* TiNb2TaO8 [Pm], +1.6% biaxial strain in the (010) plane: DFT (r2SCAN) volume per atom 12 Å^3/atom